Computed values

crystal; system; theory; remark; result
hydroxylated α-cristobalite SiO2(101) with 4.9 single silanols per nm²; reaction O-H* + Hf(NEt2)4 → O-Hf(NEt2)3* + HNEt2 (first ligand exchange), 1.63 nm² cell; r2SCAN+rVV10; not checked against measurements; "adsorption energy before reaction (negative if bound) -1.24 eV; reaction energy (from the separated reactants to the separated products, at the best site found) -2.16 eV; reaction energy (from the separated reactants to the adsorbed products, before desorption) -2.32 eV"
dimer-reconstructed Si(100)-(2×1) surface with each dimer atom capped by one F; etch step (*Si)2(*SiF)Si• + SF6(g) → (*Si)2(*SiF)SiF + SF5(g) (the dangling bond taking F from SF6), 1.18 nm² cell; HSE06-D3(BJ)//r2SCAN+rVV10; not checked against measurements; "adsorption energy before reaction (negative if bound) -0.24 eV; reaction energy (from the separated reactants to the separated products) -1.23 eV"
hydrogen-passivated (2×1) reconstruction of the silicon (001) surface, outside the reaction site; "reaction GeCl2(g) → GeCl2* (addition to dangling bonds; the Ge atom bridges the two sites) at the two atoms of one dimer (bare Ge and bare Ge), 2.36 nm² cell"; RPBE//r2SCAN+rVV10; "not checked against measurements; one of the step's bonds has already formed"; adsorption energy before reaction (negative if bound) -0.15 eV
clean Ge(111)-2×2 with adatoms; "reaction Ge2H6(g) → GeH3* + GeH3* (dissociative adsorption; GeH3 goes to the Ge adatom and GeH3 to the Ge rest atom) at an adatom and the nearest rest atom (bare Ge and bare Ge), 1.66 nm² cell"; HSE06-D3(BJ)//r2SCAN+rVV10; not checked against measurements; "adsorption energy before reaction (negative if bound) -0.59 eV; reaction energy (from the separated reactants to the product) -1.60 eV"
(0001)-oriented β-Si3N4 covered by OH and NH species at respective areal densities of 6.0 and 6.0 per nm²; etch step (*N)2(*NH)Si(OH) + H2O(g) → (*N)2Si(OH)2···*NH2 (H2O adding across the Si-N back bond (to *NH), with a neighbouring group of the surface as the proton's relay), 1.50 nm² cell; HSE06-D3(BJ)//r2SCAN+rVV10; "not checked against measurements; the surface is metastable, as it has a lower form"; "adsorption energy before reaction (negative if bound) -0.58 eV; reaction energy (from the separated reactants to the product) 1.02 eV"